Crystal  System  Theory  Remark  Average electrostatic potential at the atoms of layer 2 relative to those of layer 1 (layers numbered from the bottom) [mV]  Interlayer electron transfer from layer 1 up to layer 2 [×10¹² cm⁻²]  Average electrostatic potential at the atoms of layer 3 relative to those of layer 2 (layers numbered from the bottom) [mV]  Interlayer electron transfer from layer 2 up to layer 3 [×10¹² cm⁻²]  Average electrostatic potential at the atoms of layer 4 relative to those of layer 3 (layers numbered from the bottom) [mV]  Interlayer electron transfer from layer 3 up to layer 4 [×10¹² cm⁻²]
5-layer stack of MoS2 in AbA BcB CaC AcA BaB stacking  sites lettered from the bottom, anions in capitals  r²SCAN+rVV10  not checked against measurements  -47.1  1.69  -56.5  1.78  -0.3  0.00